Computed values

Q: What does HSE06 give for Sr$_{3}$CaTi$_{4}$O$_{12}$ (C2)?
A: The calculated band gap with spin-orbit coupling is 3.62 eV.